Calculated properties

ωB97M-V//r2SCAN+rVV10 predicts that tetrakis(dimethylamido)hafnium adsorbed on a full inhibitor layer of butylphosphonic acid (bound by BuPO3H2 + OH* → PC4H10O3* + H2O; 0.7 per nm²) on methylated a-SiO2 slab modeling SiOCH, bearing 2.8 Si-CH3 groups and 1.4 OH groups per nm² (1.45 nm² supercell) (remark: not checked against measurements; one patch of a glass that a learned potential made; the slab may have a lower form) has an energy of molecular adsorption, with negative values meaning bound of -0.88 eV.